Computed values

HSE predicts that Co3Ir3Cu2Al6 (space group Pm) (remark: doubtful: it includes the strain energy of another functional's geometry) has a ΔH$_{mix}$ relative to Co$_3$CuAl$_3$ (R3m) and Ir$_3$CuAl$_3$ (R3m) of -35.13 meV per atom.